First-principles data

PBE+D3(BJ) gives VS2 in P-3m1 a min. optical phonon freq. at Γ (imag. as negative) of 257.5 1/cm.
r2SCAN+D3(BJ) predicts that KLiSe in P4/nmm (uniaxial [100] strain of +0.8%) has a min. optical phonon freq. at Γ (imag. as negative) of 93.84 1/cm, a mean clamped-ion dielectric constant of 3.724 and a zero-frequency electronic refractive index (directional average) of 1.930.